Simulation summary

low-density amorphous InGaZnO4 (4.75 g/cm³), O atom (bonded to 1 Ga and 3 Zn; 2.98 Å from the defect) at an O vacancy (charge 0; the missing O was bonded to 1 In, 1 Ga and 1 Zn; nearest metals In at 1.5 Å, Zn at 1.7 Å, Ga at 2.7 Å, Zn at 2.9 Å and Zn at 3.5 Å) / LAK on r2SCAN geometries (remark: such values missed their lab check; a learned potential made the glass; includes a lasting rearrangement of the glass) / ¹⁷O quadrupolar coupling constant C_Q: 2.38 MHz